Calculated properties

ωB97X-D3(BJ) predicts that gaseous TeOF3⁺ (triplet, cation of: trifluorooxotellurium) (remark: a ground state's spin is unsure) has a Te–O distance of 2.689 Å, a distance between the central Te atom and a coordinating F atom of 1.820 Å, a F-Te-F bond angle (min.) of 93 deg, a maximum F-Te-F angle of 96 deg, a smallest angle between Te–F and Te–O bonds at the same Te atom of 75 deg and a largest angle subtended at Te by F and O of 163 deg.

ωB97X-D3(BJ) gives gaseous TeOF (name: fluorooxotellurium) a Te–O distance of 1.780 Å, a Te–F distance of 1.902 Å and an angle F-Te-O of 102 deg.

ωB97X-D3(BJ) predicts that gaseous TeO3 (name: tellurium trioxide) has a distance between the central Te atom and a coordinating O atom of 1.766 Å and a θ(O–Te–O) of 120 deg.

ωB97X-D3(BJ) predicts that gaseous TeOBr2 (name: dibromooxotellurium) has a Te–O distance of 1.765 Å, a distance between the central Te atom and a coordinating Br atom of 2.476 Å, a θ(Br–Te–Br) of 96 deg and an angle Br-Te-O of 104 deg.

ωB97X-D3(BJ) gives gaseous Te(OMe)2⁻ (doublet, anion of: dimethoxotellurium) a distance between the central Te atom and a coordinating O atom of 2.134 Å and a θ(O–Te–O) of 174 deg.

ωB97X-D3(BJ) gives gaseous Te(OH)2⁻ (doublet, anion of: dihydroxotellurium) a distance between the central Te atom and a coordinating O atom of 2.154 Å and a θ(O–Te–O) of 165 deg.